{"formula": "perovskite LiNiH3", "xc": "PBEsol", "compression modulus [GPa]": 99}